Calculated properties

HfZrON2 (I4mm) was studied in DFT-r2SCAN (remark: signs depend on the cell's orientation), where its ions' part of the Pockels coefficient (r51) equals -0.80 pm/V, its ions' part of the Pockels coefficient (r33) equals 0.16 pm/V and its ions' part of the Pockels coefficient (r13) equals -0.09 pm/V. Within r2SCAN+rVV10 and HSE06, EuAl2Cl8 (P2/c) is found to have an electronic permittivity of 2.66, an ionic permittivity of 1.95, a refractive index of 1.63, a birefringence of 0.065, a reflectance below the gap of 0.057 and an electronic polarisability of 25.1 Å³ per formula unit. Within DFT-r2SCAN, Hf5Si3 (P63/mcm) is found to have a rms displacement along one axis at 298 K (Hf) of 0.061 Å and a rms displacement along one axis at 298 K (Si) of 0.069 Å. Cu(O2)F (C2221) (at 600 K) was studied in r2SCAN+rVV10, where its frequency below which heat is carried in 100 nm grains (50%) equals 89 cm-1 and its frequency below which heat is carried in 100 nm grains (90%) equals 225 cm-1.